{"compound": "monoclinic Co₄Pt₂Ni", "space_group": "#12", "method": "PBEsol", "net moment [μB/atom]": 1.17}
{"compound": "PbCdSSe", "space_group": "R3m", "method": "PBE", "mean electron mass [m_e]": 0.28}
{"compound": "BiSbSeTe2", "space_group": "P1", "system": "neutral Bi-on-Se antisite (3-fold site), 30-atom cell", "method": "r2SCAN", "calculated gap between filled and empty levels [eV]": 0.000}
{"compound": "4H-SiC(101̄0) surface", "system": "film thickness: 5.3 Å, termination: H", "method": "PBE+D4", "ionization energy [eV]": 5.11}
{"compound": "monoclinic Pt₈Ge₃Si₅", "space_group": "#6", "system": "neutral point defect Va_{Pt} (site 1 of 6), 32-site supercell, all Δμ = 0 relative to the elemental phases", "method": "r2SCAN", "defect formation energy [eV]": 1.71}
{"compound": "orthorhombic TiWN₂", "space_group": "#44", "method": "PBE", "density of states within about 0.4 eV of the Fermi level [states/eV per atom]": 0.092}
{"compound": "RbSO2F", "space_group": "P21/m", "system": "(001) surface, 13.6 Å film", "method": "PBE0@PBE", "calculated band gap [eV]": 6.46}
{"compound": "orthorhombic Li₄BaNaSi₂", "space_group": "#25", "method": "r2SCAN", "remark": "doubtful", "density of states within about 0.4 eV of the Fermi level [states/eV per atom]": 0.413}
{"compound": "CsCl-type HfRu", "method": "WC", "density of states within about 0.4 eV of the Fermi level [states/eV per atom]": 0.281}
{"compound": "tetragonal ZrCuSi₂", "space_group": "#129", "system": "point defect Ta_{Zr}, 25% Ta doping", "method": "r2SCAN", "lattice constant a [Å]": 3.653, "lattice constant c [Å]": 9.006, "mean distance from the doped site to its 12 nearest neighbours [Å]": 2.813, "change in volume per atom [%]": -2.911}
{"compound": "MgGePAs", "space_group": "R3m", "system": "(11-20) surface, 4.0 Å film", "method": "PBE+D3", "calculated band gap [eV]": 1.31}
{"compound": "hexagonal TaNb₂N₃", "space_group": "#187", "system": "neutral point defect Va_{Ta}, periodic cell with 24 atoms", "method": "PBEsol", "density of states within about 0.4 eV of the Fermi level [states/eV per atom]": 0.280}